Simulation summary

Calculations on RuPt2P6 (P-31m) with DFT-r2SCAN yield a volume per atom of 16 Å³ per atom. Calculations on Ba3Ir (Cmcm) with DFT-r2SCAN yield a transport spin polarisation Pt (negative for minority spin) of 0.00 %, an ωp,min over all directions of 1.89 eV, a highest Drude plasma frequency along any direction of 3.47 eV, a ρ0λ of 27.2 10⁻¹⁶ Ω m², a ρλ figure of merit along the optimum axis of 16.4 10⁻¹⁶ Ω m² and a ρλ along the worst axis of 48.0 10⁻¹⁶ Ω m². Calculations on chalcopyrite CuAlTe₂ with PBEsol, with HSE06's band energies yield a percentage of hole resistivity due to acoustic phonon scattering (rounded to the nearest 5%) of 10 %, a momentum relaxation time τm for holes of 94 fs, a c-axis hole mobility (tetragonal, trigonal or hexagonal crystal) of 380 cm² V⁻¹ s⁻¹, a mobility of holes along the most favourable axis, computed using full matrix elements of 380 cm² V⁻¹ s⁻¹, a magnitude of the thermoelectric power α for hole doping of 10¹⁸ cm⁻³ within that model of 390 μV K⁻¹ and a valence-band DOS mass m*_DOS based on HSE06 band energies of 0.52 m_e. Calculations on Rb12Th6Se19 (Cm) with r2SCAN+rVV10 yield a modulus of elasticity in shear of 14 GPa and an elastic modulus (E) of 35 GPa. Calculations on monoclinic V6C5 (C2/m) with DFT-r2SCAN yield a r2SCAN square-wire resistivity ρ (w = 8 nm, T = 300 K) of 38.6 μΩ-cm. Calculations on ZnPo (F-43m) (temperature: 300) with Boltzmann equation in r2SCAN+rVV10 yield an average lattice thermal conductivity at room temperature (r2SCAN+rVV10) of 10.9 W/m·K, a lattice contribution to the thermal conductivity along the least conducting axis at room temperature, calculated by solving the BTE with the r²SCAN functional of 10.88 W/m·K, a lattice thermal conductivity anisotropy ratio κ_max/κ_min at room temperature (BTE, r2SCAN) of 1.00, an average frequency-normalised phonon linewidth at room temperature (Boltzmann transport, r2SCAN) of 0.97 % and a Wigner coherence term as a fraction of the total lattice thermal conductivity at room temperature (r2SCAN, Boltzmann transport) of 0.89 %. With r2SCAN+rVV10, we obtain for the Cd₂In₄Sn₂AsP₇(101̄) surface (#8) a surface formation energy of 0.8 J m⁻². With DFT-r2SCAN, we obtain for zinc-blende BeO a bulk modulus B of 225 GPa. Experiment gives BeO (P63mc) a bulk modulus of 224.4 GPa (ground-state structure, not zinc-blende). With r2SCAN+rVV10, we obtain for CaY₆Bi₂MgSe₆ (#225) a variation of reflectance R with polarisation at 555 nm of 0 points. Calculations on BaAg₈ (#44) with DFT-PBEsol yield a volume per atom of 22 Å³ per atom. Calculations on double perovskite Ca₂FeWO₆ (#14) with r2SCAN+U yield a net spin moment of 0.0 μB/atom. Calculations on AgAlSeS (#9) with DFT-HSE06 yield a calculated minimum vertical gap between the valence and conduction bands of 2.68 eV, a calculated SOC-corrected band gap of 2.66 eV, a volumetric mass density of 4.43 g/cc and a formation energy ΔEcp relative to the most competing phases of 4 meV per atom. With DFT-PBEsol, we obtain for KPo₄Te₃ (#221) a formation enthalpy of -0.2 eV/atom. Calculations on MoB (#62) with DFT-r2SCAN yield a volumetric mass density of 8.57 g/cc, a formation energy ΔEcp relative to the most competing phases of 41 meV per atom, a cohesive energy (E_coh) of 6.38 eV/atom and a density of states at the Fermi energy of 0.52 per eV per atom. Experiment gives MoB (phase not stated) a density of 8.8 g/cm³ (X-ray). With DFT-r2SCAN, we obtain for Ag₂GaBO₄ (#82) a lattice thermal conductivity along the most conductive direction at room temperature (BTE, r2SCAN) of 1.60 W/m·K. With DFT-PBEsol, we obtain for the (210) surface of WC (Fm-3m) (remark: perhaps lowered by a distortion) a surface formation energy of 1.5 J m⁻². As measured, WC (P-6m2) has a mean surface energy of 2.8 J/m². With r2SCAN, at 300 K with vibrations, we obtain for Nb2Ni (P42/mnm) a r2SCAN volume at room temperature including vibrational effects of 15.57 Å³ per atom. Calculations on the BP₇O₁₀N₆(100) surface (#1) with DFT-r2SCAN yield a surface formation energy of 1.3 J m⁻². With r2SCAN, for the best-conducting or the mean polarisation, we obtain for Cu₂MnGe (#139) a lowest plasmon energy (best-conducting or mean polarization) of 16.96 eV. Calculations on FeV₃O₈ (#1) with r2SCAN+U yield a volumetric mass density of 4.60 g/cc and a formation energy ΔEcp relative to the most competing phases of 43 meV per atom. Calculations on Heusler AgAuZn₂ with DFT-r2SCAN yield a net spin moment of 0.0 μB/atom. With Boltzmann equation in r2SCAN, with Be's mass set to 1, we obtain for BeSiO₃ (#167) (temperature: 300, grain: 20, mass of: Be, mass: 1.0) a relative coherence contribution to the lattice thermal conductivity at room temperature (BTE, r2SCAN, one element's mass changed) of 6.67 %, a relative weight of four-phonon processes in the scattering of heat-conducting phonons at room temperature after changing the mass of one atomic species (r2SCAN Boltzmann transport) of 14.7 %, a phonon mean free path at 50% cumulative lattice thermal conductivity at room temperature (BTE, r2SCAN, one element's mass changed) of 32.2 nm, a κL along a at room temperature (BTE, r2SCAN, one element's mass modified) of 15.04 W/m·K, a κL along b at room temperature (r2SCAN, phonon BTE, modified mass for one element) of 15.04 W/m·K and a c-axis lattice thermal conductivity at room temperature from the Boltzmann transport equation in r2SCAN with the atomic mass of one element altered of 21.58 W/m·K. Calculations on Pt₃TiO₈ (#166) with optB86b-vdW yield a volume per atom of 12 Å³ per atom. Calculations on B₃O₂F₅ (#14) with GW (G₀W₀@r2SCAN) yield a calculated energy gap of 13.4 eV. Calculations on Sc₂TcNi (#225) with r2SCAN+rVV10 yield a volume per atom of 16 Å³ per atom. Calculations on the Cu₃AlGeS₅(110) surface (#9) with DFT-r2SCAN (remark: may be polar) yield a surface formation energy of 0.5 J m⁻². With Meep, on r2SCAN, we obtain for Sc4ZrAu5 (C2/m) (gap: HSE06, wavelength: 248, period: 100, width: 30, height: 150) a wire-grid polarizer extinction ratio at 248 nm of 41.1 dB and a TM transmittance of the wire-grid polarizer at 248 nm of 43 %. Calculations on the Li₂Ag(101̄1) surface (#191) with DFT-PBEsol yield an E_vac − EF of 3.1 eV. Calculations on AgSi₂P₃ (#36) with DFT-r2SCAN yield a formation enthalpy of 0.1 eV/atom. With vdW-DF-cx, we obtain for TaOBr2 (C2/m) a volumetric mass density of 6.57 g/cc and a formation energy ΔEcp relative to the most competing phases of 7 meV per atom. Calculations on B₂P₂O₇F₂ (#5) with DFT-r2SCAN yield a calculated energy gap of 8.1 eV. With DFT-PBEsol, we obtain for Sr₆Ge₃N₄ (#68) a formation enthalpy of -0.6 eV/atom.